Computed values

crystal; space group; case; functional; remark; isotropic ¹⁰¹Ru hyperfine coupling a [MHz]; axial ¹⁰¹Ru hyperfine coupling b (A∥ = a + 2b) [MHz]
monoclinic HfO2; P21/c; Ru on Hf's site, charge +2, spin 1, about C1 symmetry, nucleus: Ru with 7 O at 1.85 to 2.13 Å, part of the defect and with the most spin; HSE; "transition-metal guests' couplings missed their lab check; the orbital term is left out, and may be large"; 65.2; -9.03